Calculated properties

Q: What does DFT-HSE06 give for the (110) surface plane of BeSiSb₂ (space group I4̄2d) (t_film = 6.1 Å) (remark: doubtful: it includes the strain energy of another functional's geometry)?
A: The surface energy per unit area is 0.9 J/m2.

Q: What does DFT-HSE06 give for the (001) surface plane of La₃Pt₄Ge₂ (space group C2/m) (t_film = 16.5 Å) (remark: doubtful: it includes the strain energy of another functional's geometry)?
A: The surface energy per unit area is 0.9 J/m2.

Q: What does r2SCAN+D4 give for the (010) surface plane of Zn₃SeTe₂ (space group Cc) (t_film = 6.3 Å)?
A: The surface energy per unit area is 0.5 J/m2.

Task: estimate the DFT-PBEsol result for the (112̄0) surface plane of YZrHCl (space group R3m) (t_film = 7.0 Å).
Answer: surface energy per unit area 0.8 J/m2

Task: estimate the DFT-r2SCAN result for the (101) surface of Mg2Au3Bi (space group P4/mmm) (12.7 Å film).
Answer: surface energy per unit area 0.9 J/m2

Q: What does SevenNet-l3i5 (machine-learned potential) give for the (100) surface plane of AcZnPO (space group P4/nmm) (t_film = 18.3 Å)?
A: The surface energy per unit area is 0.8 J/m2.

Q: What does DFT-HSE06 give for the (112̄0) surface plane of BaSr₂Mg₂In₂ (space group R3̄m) (t_film = 10.4 Å) (remark: doubtful: it includes the strain energy of another functional's geometry)?
A: The surface energy per unit area is 0.6 J/m2.

Q: What does DFT-HSE06 give for the (010) surface plane of Hg₂Zn₂S₃Se (space group Cm) (t_film = 6.0 Å)?
A: The surface energy per unit area is 0.3 J/m2.

Q: What does DFT-HSE06 give for the (10-10) surface of Ru5Rh (space group R32) (8.1 Å film) (remark: doubtful: it includes the strain energy of another functional's geometry)?
A: The surface energy per unit area is 3.6 J/m2.

Q: What does DFT (LDA) give for the (110) surface plane of Ti₈Ir₂Ga (space group C2/m) (t_film = 8.2 Å) (remark: doubtful: it includes the strain energy of another functional's geometry)?
A: The surface energy per unit area is 2.5 J/m2.

Task: estimate the DFT-r2SCAN result for the (100) surface plane of Fe₂CoPt (space group I4̄m2) (t_film = 5.4 Å).
Answer: surface energy per unit area 2.3 J/m2

Q: What does HISS give for the (100) surface plane of CaAg₂GaS₄ (space group I4̄2m) (t_film = 10.2 Å) (remark: doubtful: it includes the strain energy of another functional's geometry)?
A: The surface energy per unit area is 0.4 J/m2.